| Crystal | Symmetry | Case | Theory | Remark | Energy of substitution [eV] |
|---|---|---|---|---|---|
| Sr₂MnTe₂F₂ | P4̄m2 | Cr replacing Mn, site fraction 1/4 | r²SCAN+rVV10 | doubtful: it includes the strain energy of another functional's geometry | 1.27 |
| YSeF | P21/m | Sb substituting for Se (site 4 of 4), 1 in 16 | r²SCAN | - | 3.76 |
| ScTaCr₄ | F4̄3m | Ti replacing Sc, site fraction 1/4 | mBEEF | - | -0.86 |
| MnCo2Sn | Fm-3m | Fe substituting for Co, 1 in 16 | DFT-LDA | doubtful: it includes the strain energy of another functional's geometry | 0.26 |
| BaLa₂Co | R3m | Au replacing Co, site fraction 1/7 | GGA-PBEsol | - | -0.98 |
| AuCuSn₂ | P1̄ | In replacing Au (site 1 of 2), site fraction 1/6 | r²SCAN | - | 0.82 |
| Ti₅Se₄ | I4/m | Nb replacing Ti (7-fold site), site fraction 1/15 | r²SCAN | - | 0.58 |
| stannite Cu₂HgGeS₄ | I4̄2m | Pb replacing Hg, site fraction 1/4 | GGA-PBEsol | - | 0.22 |
| A15 Mo₃Ge | - | Fe replacing Mo, site fraction 1/24 | PET-OMat-S (machine-learned potential) | - | 0.86 |
| Zr₄C₂TeSe | P6̄m2 | Ti replacing Zr (site 1 of 2), site fraction 1/16 | r²SCAN+SOC | doubtful: it includes the strain energy of another functional's geometry | 0.67 |
| PbZnSe₂ | P6₃mc | Ag replacing Pb, site fraction 1/8 | BEEF-vdW | doubtful | 1.38 |
| Na₂MnSnO₄ | P2/m | Fe replacing Mn, site fraction 1/4 | GGA-PBEsol | - | 0.88 |
| MgSc2Au4Al | R-3m | Li substituting for Mg, 1 in 4 | GGA-PBEsol | - | 0.24 |
| Mg₂Zn₂S₃Se | R3m | Cd replacing Zn (next to 4 S), site fraction 1/8 | DFT-LDA | doubtful: it includes the strain energy of another functional's geometry | 0.45 |
| Ga2TeS | Cm | Hg substituting for Ga (site 1 of 6), 1 in 18 | PET-OMat-S+D3(BJ) (machine-learned potential) | - | 1.10 |
| SnGe₁₁ | R3 | Si replacing Sn, site fraction 1/4 | GGA-PBEsol | - | -0.11 |
| La₅AgPb₃ | P6₃/mcm | Sr replacing La (14-fold site), site fraction 1/20 | r²SCAN+SOC | doubtful: it includes the strain energy of another functional's geometry | 0.07 |
| ZrTaIr₂Si₂ | P2₁/m | Mo replacing Ta, site fraction 1/4 | OFR2 | doubtful: it includes the strain energy of another functional's geometry | 0.70 |
| Pt5Au | P4/mmm | Ni substituting for Pt (site 3 of 3), 1 in 20 | r²SCAN | - | -0.34 |
| wurtzite-stannite CZTS | - | Cd replacing Zn, site fraction 1/4 | GGA-PBEsol | - | 0.43 |
| In₃GaAs₂Sb₂ | Pmm2 | Te replacing Sb, site fraction 1/8 | PET-MAD-S 1.6 (machine-learned potential) | - | -0.48 |
| Ni₆Sb | P4/mmm | Co replacing Ni (site 2 of 3), site fraction 1/24 | PET-OMat-S (machine-learned potential) | - | -0.03 |
| monoclinic indium niobate | - | Pt replacing In, site fraction 1/8 | HSE | - | 4.43 |
| SnAl₄O₇ | Pmn2₁ | Bi replacing Sn, site fraction 1/4 | r²SCAN | doubtful: the cell isn't fully relaxed | 2.01 |
| alpha-diniobium carbide | Pnma | Ge replacing C, site fraction 1/8 | GGA-PBEsol | - | 3.69 |
| BaGa₂Se₄ | Cccm | P replacing Se (site 1 of 2), site fraction 1/16 | r²SCAN+D3(BJ) | doubtful: it includes the strain energy of another functional's geometry | 2.39 |
| akimotoite (magnesium metasilicate) | - | C replacing O, site fraction 1/42 | GGA-PBEsol | doubtful: the cell isn't fully relaxed | 9.39 |
| V₃Mo₅ | P4/mmm | W replacing vanadium (site 1 of 2), site fraction 1/12 | GGA-PBEsol | - | 0.22 |
| Mg₅Rh₆P | C2/m | Fe replacing Rh (13-fold site), site fraction 1/12 | HSE | doubtful: it includes the strain energy of another functional's geometry | 0.86 |
| GaS | R-3m | Pd substituting for S, 1 in 14 | PET-MAD-S 1.6+D3(BJ) (machine-learned potential) | - | 2.37 |
| SbS₂ | C2/m | Bi replacing Sb (site 2 of 2), site fraction 1/12 | HSE06+D3(BJ) | - | -0.30 |
| LaTaO4 | Cmc21 | Au substituting for Ta, 1 in 4 | vdW-DF3-opt1 | - | 11.30 |